Computed values

When tricarbonyl(trimethylenemethane)ruthenium adsorbed on a full inhibitor layer of butylphosphonic acid (bound by BuPO3H2 + OH* → PC4H10O3* + H2O; 1.4 per nm²), less one molecule per cell, on amorphous WO3 with 4.1 OH per nm² (a model of tungsten's native oxide) (1.46 nm² cell) is calculated with transition-state theory on rev-vdW-DF2//r2SCAN+rVV10 (remark: not checked against measurements; one patch of a glass that a learned potential made; with estimated vibrations), the activation energy of non-dissociative desorption at 250 °C (Arrhenius) is 0.51 eV, the log10 of the rate coefficient for molecular desorption in s⁻¹ at 150 °C is 11.4 and the log10 of the rate coefficient for molecular desorption in s⁻¹ at 250 °C is 12.6. We ran transition-state theory on HSE06-D3(BJ)//r2SCAN+rVV10 on Mo(CO)6 adsorbed on a full inhibitor layer of trichloro(propyl)silane (bound by Si(nPr)Cl3 + H* → SiC3H7Cl2* + HCl; 2.7 per nm²), less one molecule per cell, on amorphous Al2O3 with 7.2 OH per nm² (1.11 nm² cell) (remark: not checked against measurements; one patch of a glass that a learned potential made; the slab has a lower form; with estimated vibrations) and found that its activation energy of non-dissociative desorption at 250 °C (Arrhenius) is 0.81 eV, its log10 of the rate coefficient for molecular desorption in s⁻¹ at 150 °C is 6.7, its log10 of the rate coefficient for molecular desorption in s⁻¹ at 250 °C is 8.6 and its log10 of the rate coefficient for molecular desorption in s⁻¹ at 350 °C is 9.8. When tetrakis(dimethylamido)hafnium adsorbed on a full inhibitor layer of trimethoxy(propyl)silane (bound by Si(nPr)(OMe)3 + H* → SiC5H13O2* + CH4O; 1.8 per nm²), less one molecule per cell, on TiN(111) with θ(O) = 1 at the next N sites and θ(H) = 1/3 on top of the O (1.62 nm² periodic slab model) is calculated with transition-state theory on r2SCAN+rVV10 (remark: not checked against measurements; with estimated vibrations), the activation energy of non-dissociative desorption at 250 °C (Arrhenius) is 0.91 eV, the log10 of the frequency factor for molecular desorption in s⁻¹ at 250 °C is 19.1, the log10 of the rate coefficient for molecular desorption in s⁻¹ at 150 °C is 8.2, the log10 of the rate coefficient for molecular desorption in s⁻¹ at 250 °C is 10.3 and the log10 of the rate coefficient for molecular desorption in s⁻¹ at 350 °C is 11.7. We ran transition-state theory on optB88-vdW//r2SCAN+rVV10 on butanal adsorbed on amorphous TiO2 with 4.1 OH per nm² (1.46 nm² cell) (remark: not checked against measurements; one patch of a glass that a learned potential made) and found that its activation energy of non-dissociative desorption at 250 °C (Arrhenius) is 1.12 eV, its log10 of the rate coefficient for molecular desorption in s⁻¹ at 150 °C is 4.4, its log10 of the rate coefficient for molecular desorption in s⁻¹ at 250 °C is 7.0, its log10 of the rate coefficient for molecular desorption in s⁻¹ at 350 °C is 8.7 and its log10 of the rate coefficient for molecular desorption in s⁻¹ at 450 °C is 9.9. We ran transition-state theory on HSE06-D3(BJ)//r2SCAN+rVV10 on MoCl5 adsorbed on a full inhibitor layer of butanethiol (bound by BuSH + OH* → C4H9S* + H2O; 3.0 per nm²) on hydroxylated m-ZrO2(-111) slab carrying 4.5 bridging OH per nm² (1.33 nm² periodic slab model) (remark: not checked against measurements; with estimated vibrations) and found that its activation energy of non-dissociative desorption at 400 °C (Arrhenius) is 2.53 eV, its log10 of the rate coefficient for molecular desorption in s⁻¹ at 250 °C is -6.7, its log10 of the rate coefficient for molecular desorption in s⁻¹ at 400 °C is -1.2 and its log10 of the rate coefficient for molecular desorption in s⁻¹ at 550 °C is 2.2. When isopropoxodimethylaluminium adsorbed on a full inhibitor layer of (dimethylamino)trimethylsilane (bound by SiMe3(NMe2) → SiC5H14N* + ½ H2; 1.9 per nm²), less one molecule per cell, on Ru (0001), bare (1.57 nm² periodic slab model) is calculated with transition-state theory on r2SCAN+rVV10 (remark: not checked against measurements; with estimated vibrations), the activation energy of non-dissociative desorption at 250 °C (Arrhenius) is 2.30 eV, the log10 of the frequency factor for molecular desorption in s⁻¹ at 250 °C is 19.6, the log10 of the rate coefficient for molecular desorption in s⁻¹ at 150 °C is -7.7, the log10 of the rate coefficient for molecular desorption in s⁻¹ at 250 °C is -2.5 and the log10 of the rate coefficient for molecular desorption in s⁻¹ at 350 °C is 1.0. When bis(ethylbenzene)molybdenum adsorbed on a-SiO2 (4.1 OH/nm²) (1.45 nm² periodic slab model) is calculated with transition-state theory on ωB97M-V//r2SCAN+rVV10 (remark: not checked against measurements; one patch of a glass that a learned potential made; the slab has a lower form), the activation energy of non-dissociative desorption at 250 °C (Arrhenius) is 1.21 eV, the log10 of the rate coefficient for molecular desorption in s⁻¹ at 150 °C is 4.0, the log10 of the rate coefficient for molecular desorption in s⁻¹ at 250 °C is 6.8, the log10 of the rate coefficient for molecular desorption in s⁻¹ at 350 °C is 8.6 and the log10 of the rate coefficient for molecular desorption in s⁻¹ at 450 °C is 10.0. When HfCl4 adsorbed on a full inhibitor layer of pyrrole (bound by pyrrole → C4H4N* + ½ H2; 4.0 per nm²) on bare Cu(111) (1.48 nm² cell) is calculated with transition-state theory on r2SCAN+rVV10 (remark: not checked against measurements; the inhibitors move aside, over an unknown barrier; with estimated vibrations), the activation energy of non-dissociative desorption at 250 °C (Arrhenius) is 1.14 eV, the log10 of the frequency factor for molecular desorption in s⁻¹ at 250 °C is 16.8, the log10 of the rate coefficient for molecular desorption in s⁻¹ at 150 °C is 3.2, the log10 of the rate coefficient for molecular desorption in s⁻¹ at 250 °C is 5.8 and the log10 of the rate coefficient for molecular desorption in s⁻¹ at 350 °C is 7.6. We ran transition-state theory on ωB97M-V//r2SCAN+rVV10 on HfCl4 adsorbed on a full inhibitor layer of iodoethane (bound by EtI → C2H5* + I*; 1.7 per nm²) on a-HfO2 (6.7 OH/nm²) (1.19 nm² periodic slab model) (remark: not checked against measurements; one patch of a glass that a learned potential made; with estimated vibrations) and found that its activation energy of non-dissociative desorption at 250 °C (Arrhenius) is 1.89 eV, its log10 of the rate coefficient for molecular desorption in s⁻¹ at 150 °C is -4.3, its log10 of the rate coefficient for molecular desorption in s⁻¹ at 250 °C is 0.0 and its log10 of the rate coefficient for molecular desorption in s⁻¹ at 350 °C is 2.9. When (cyclopentadienyl)tris(dimethylamido)hafnium adsorbed on a full inhibitor layer of acetylacetone (enol) (bound by Hacac + NH2* → C5H7O2* + NH3; 3.4 per nm²), less one molecule per cell, on amorphous Si3N4 with 4.3 NH2 and 4.3 NH per 100 Å² of surface (1.16 nm² periodic slab model) is calculated with transition-state theory on HSE06-D3(BJ)//r2SCAN+rVV10 (remark: not checked against measurements; one patch of a glass that a learned potential made; the slab has a lower form; with estimated vibrations), the activation energy of non-dissociative desorption at 250 °C (Arrhenius) is 0.77 eV, the log10 of the rate coefficient for molecular desorption in s⁻¹ at 150 °C is 9.9, the log10 of the rate coefficient for molecular desorption in s⁻¹ at 250 °C is 11.7 and the log10 of the rate coefficient for molecular desorption in s⁻¹ at 350 °C is 12.9. When (cyclopentadienyl)tris(dimethylamido)hafnium adsorbed on a full inhibitor layer of 1,2,4-triazole (bound by triazole → C2H3N3*; 2.7 per nm²) on W (110), bare (1.48 nm² periodic slab model) is calculated with transition-state theory on r2SCAN+rVV10 (remark: not checked against measurements; with estimated vibrations), the activation energy of non-dissociative desorption at 250 °C (Arrhenius) is 1.10 eV, the log10 of the frequency factor for molecular desorption in s⁻¹ at 250 °C is 19.1, the log10 of the rate coefficient for molecular desorption in s⁻¹ at 150 °C is 6.0, the log10 of the rate coefficient for molecular desorption in s⁻¹ at 250 °C is 8.6 and the log10 of the rate coefficient for molecular desorption in s⁻¹ at 350 °C is 10.2. When GeCl4 adsorbed on amorphous Si2N2O substrate exposing 1.7 NH2, 3.4 OH and 3.4 NH sites per square nanometer (1.18 nm² periodic slab model) is calculated with transition-state theory on optB88-vdW//r2SCAN+rVV10 (remark: not checked against measurements; includes a surface proton's move; one patch of a glass that a learned potential made; the slab has a lower form), the activation energy of non-dissociative desorption at 250 °C (Arrhenius) is 0.68 eV, the log10 of the rate coefficient for molecular desorption in s⁻¹ at 150 °C is 9.5, the log10 of the rate coefficient for molecular desorption in s⁻¹ at 250 °C is 11.1, the log10 of the rate coefficient for molecular desorption in s⁻¹ at 350 °C is 12.1 and the log10 of the rate coefficient for molecular desorption in s⁻¹ at 450 °C is 12.8.